crystal & space group & system & method & result \\
\hline
FeCrSc₂C₄ & P6̄m2, no. 187 & double counting: fixed, bands: r2scan, kelvin: 600 & r2SCAN+DMFT at 600 K with a fixed double counting & magnetic-ion contribution to the states at the poorer edge of the DMFT gap (0 if there is no gap or a wide band sets it) 0.00 % \\
Co₄Fe₉ & I4/m, no. 87 & (121) surface & r²SCAN & work function φ 4.34 eV \\